formula	space group	case	functional	remark	²⁹Si isotropic hyperfine coupling constant [MHz]	anisotropic ²⁹Si hyperfine constant b (A∥ = a + 2b) [MHz]
4H-SiC	-	complex of substitutional Ti on the Si site and a C self-interstitial, 4H polytype, charge +1, spin 1/2, on the quasi-cubic site of Si, about Cs symmetry, nucleus: Si with 4 C at 1.84 to 1.89 Å, 3.26 Å from the atom with the most spin, mean of 2 alike	r2SCAN on HSE06 geometries	this charge is never the stable one; the isotropic part lacks core polarization	-8.59	-0.74
β-Si3N4	No. 176	complex of substitutional Hf on the Si site and substitutional Mg on the Si site, charge -1, spin 1/2, about Cs symmetry, nucleus: Si with 4 N at 1.64 to 1.77 Å, 3.43 Å from the atom with the most spin, mean of 2 alike	r2SCAN on HSE06 geometries	the isotropic part lacks core polarization	4.41	-0.49
diamond cubic Si	No. 227	substitutional Cl, charge 0, spin 1/2, about C1 symmetry, nucleus: Si with 4 Si at 2.35 to 2.36 Å, 6.82 Å from the atom with the most spin	DD-PBE0 on HSE06 geometries	may be spin-contaminated; rough, as it's sensitive to the k-mesh; the isotropic part lacks core polarization	-33.6	-2.27